Calculations on monoclinic AlGaHfMoO<sub>8</sub> (Cm, monoclinic) with PET-OMat-S+D3(BJ) (machine-learned potential) (remark: doubtful: the cell and its end members may not have kept one structure) yield an energy of mixing from Ga2HfMoO8 and Al2HfMoO8 in the Cm structure of 3.370 meV/atom.